Simulation summary

Crystal; Symmetry; Functional; Remark; Result; expt.
AuC₃Nb₄; P6₃/mmc, no. 194; LDA; -; "shear modulus 95 GPa; Young's modulus 256 GPa"; -
GdIS; Pmmn, no. 59; r²SCAN+rVV10; -; formation energy -2.03 eV/atom; -
F₆MnZn; R3̄, no. 148; r²SCAN+rVV10; -; "largest atomic moment 2.44 μB; magnetisation 0.39 T; lead of parallel spins over the best other order 1 meV per magnetic atom"; saturation moment per atom 0.359 μB (LiSbF6 type, 4.2 K, magnetization vs 1/H)
Ga₃SiTc₂; P4mm, no. 99; r2SCAN; -; volume 14.0 Å³/atom; -
CaYbNi4; F-43m; r2SCAN; -; formation energy -0.21 eV/atom; -
Mg3(AsO4)2; P21/c; r2SCAN; -; "hole self-trapping energy 1.04 eV; depth of the self-trapped hole's level 2.64 eV; depth of the level of a hole self-trapped on O 2.64 eV"; -
Hf2TaO5N; P21/c; HSE06; -; static dielectric constant 19.0; -
B₆CuGe (010) surface; Cmce, no. 64; r2SCAN; may be polar; surface energy 1.64 J/m2; -